compound, space group, system, functional, "nearest-neighbour distance dNN of Pd (neighbour: Se), charge +1 [Å]", "nearest-neighbour distance dNN of Pd (neighbour: Se), charge 0 [Å]"
wurtzite CdSe, P63mc, interstitial Pd, hybrid DFT (HSE06), 2.50, 2.58